First-principles data

monoclinic ZrO2 (P21/c), interstitial F next to interstitial H, charge +1, spin 1/2, about C1 symmetry, nucleus: Zr with 7 O at 2.06 to 2.27 Å, 3.06 Å from the atom with the most spin by r²SCAN on HSE06 geometries → quadrupole interaction constant eQV_zz/h for zirconium-91 -23.4 MHz, ∫(ρ↑ − ρ↓) dV over the atom's Voronoi cell -0.006 electrons